Q: What does r²SCAN give for YB2C2 (P4/mbm)?
A: The mean Y Bader volume is 13.5 Å3, the mean B Bader volume is 3.6 Å3 and the mean C Bader volume is 15.1 Å3.

Task: estimate the r2SCAN+rVV10 result for Li2PbPaCl8 (P-1).
Answer: mean Li Bader volume 3.7 Å3, mean Pb Bader volume 24.5 Å3, mean Pa Bader volume 19.6 Å3 and mean Cl Bader volume 34.4 Å3

Task: estimate the r²SCAN result for Sr2HoReO6 (Fm-3m).
Answer: mean Sr Bader volume 17.5 Å3, mean Ho Bader volume 12.1 Å3, mean Re Bader volume 9.9 Å3 and mean O Bader volume 13.9 Å3

Q: What does r²SCAN give for Y5Pt4 (Pnma)?
A: The mean Y Bader volume is 15.7 Å3 and the mean Pt Bader volume is 32.3 Å3.